DFT results

compound; case; method; remark; molecular adsorption energy (negative if bound) [eV]
methylated amorphous SiO₂ with 2.8 Si-CH₃/nm² and 1.4 OH/nm² (model of SiOCH); (tert-butylimido)tris(dimethylamido)tantalum adsorbed, 1.45 nm² cell; HSE06-D3(BJ)//r2SCAN+rVV10; "not checked against measurements; one patch of a glass that a learned potential made; the slab may have a lower form"; -1.15